First-principles data

compound & symmetry & theory & static dielectric constant \\
\hline
elpasolite Cs2LiLaCl6 & Fm-3m & r2SCAN+rVV10 & 8.9 \\